Simulation summary

DFT (r2SCAN) predicts that Y3HfAl8 (P3m1) (with the lattice vectors of Sc3HfAl8) has a density of states within about 0.4 eV of the Fermi level of 0.446 states/eV per atom.
DFT (PBEsol) gives SrRuO4F (C2/m) a density of states within about 0.4 eV of the Fermi level of 0.501 states/eV per atom, a spin polarisation near the Fermi level of 43.40 %, a shear modulus (Hill average) of 6.72 GPa, a Young's modulus (Hill average) of 18.70 GPa, a largest spin moment on one atom of 0.403 μB and a Poisson's ratio (Hill average) of 0.391.
TM predicts that ordered PtS0.5Se1.25Te0.25 (P3m1) ((0001) biaxial strain, ε_∥ = +1.5%, ε_⊥ = 0) has a density of states within about 0.4 eV of the Fermi level of 0.272 states/eV per atom.
hybrid DFT (HSE06) gives WTi5C3N3 (P4mm) a density of states within about 0.4 eV of the Fermi level of 0.240 states/eV per atom.
vdW-DF3-opt2 predicts that ZrTa2Rh9 (P-3m1) (+2% uniaxial strain along [11-20]) has a density of states within about 0.4 eV of the Fermi level of 0.718 states/eV per atom.
DFT (r2SCAN) gives V5Pt (P-1) a density of states within about 0.4 eV of the Fermi level of 0.810 states/eV per atom.
DFT (r2SCAN) gives Y6Cu2AlIn3 (I4mm) a density of states within about 0.4 eV of the Fermi level of 0.604 states/eV per atom.
DFT (LDA) gives ScVO2Br2 (Pmm2) a density of states within about 0.4 eV of the Fermi level of 0.478 states/eV per atom, a spin polarisation near the Fermi level of 99.98 % and a largest spin moment on one atom of 2.108 μB.